Computed values

NaAuBr₂ (sodium gold bromide) (space group R-3m), at 0.5 GPa by HSE06@PBE -> theoretical E_gap 1.89 eV
RuCo2NiSi8 (space group P4/mmm), at 4 GPa by DFT (PBE) -> density of electronic states g(E) within roughly 0.4 eV on either side of the Fermi level 0.348 states/eV per atom
Co₂GeSi (space group P2₁) by DFT (PBEsol) -> cell volume per atom 11.2 Å^3/atom
InGaAl4P6 (space group C222), +1.5% uniaxial strain along [010] by WC -> reciprocal of the direction-averaged inverse hole effective mass 0.292 m_0